First-principles data

formula; method; remark; N-Si distance in the transition state (breaking bond) [Å]; N-H distance in the transition state (forming bond) [Å]; magnitude of the transition state's imaginary frequency (rigid slab) [cm-1]; net Bader charge on the adsorbate in the transition state [e]; zero-point correction to the forward barrier [eV]
SiN(CH3)2* + H* → HN(CH3)2* + Si* on the silicon-terminated (112) surface of tetragonal WSi2; rev-vdW-DF2; "the saddle is only one stage's, and another may be higher; DFT didn't follow the whole path"; 1.84; 1.40; 1253; 0.06; -0.05